compound, space group, case, theory, remark, result
Hf2GaAl3, R-3m, -, r2SCAN+SOC, doubtful, average DOS within approximately ±0.2 eV of the Fermi level 0.244 states/eV per atom
Sr2TiRuO6, P4/mmm, P4/mmm order with 67% unlike pairs, PBEsol, -, average DOS within approximately ±0.4 eV of the Fermi level 0.358 states/eV per atom
AgInGa5, P4/mmm, -, PET-OMat-S (machine-learned potential), doubtful: it relaxed to a cell whose proportions differ from the given one's by over 8%, average volume per atom 21.1 Å^3/atom
Ag2CuRu2, I4/mmm, -, LAK, doubtful: it includes the strain energy of another functional's geometry, enthalpy of formation 0.29 eV/atom
Sn2Pb2SSe3, P3m1, -, HSE06, -, crystal density 5.549 g/cc; avg. NN distance rNN 2.844 angstrom; lattice constant a 5.092 angstrom; cell parameter along the c axis 12.27 angstrom; average of the 4 shortest interatomic distances from the Sn site 2.904 angstrom
Nb3Co4Ge4, Immm, -, r2SCAN, -, crystal density 8.837 g/cc; avg. NN distance rNN 2.420 angstrom; lattice constant a 3.762 angstrom; b 6.470 angstrom; cell parameter along the c axis 12.43 angstrom; avg. 1NN shell distance (Nb site) 2.748 angstrom
SrSc2S4, I422, -, MVS, -, me* 0.85 m_0
In5N2As2Sb, R3m, -1% uniaxial strain along [0001], r2SCAN, -, lattice constant a 4.045 angstrom; cell parameter along the c axis 50.70 angstrom; crystal density 6.058 g/cc; avg. NN distance rNN 2.376 angstrom; shortest Sb–X distance (X in the first shell) 2.750 angstrom; largest Sb–ligand distance in the first coordination shell 2.815 angstrom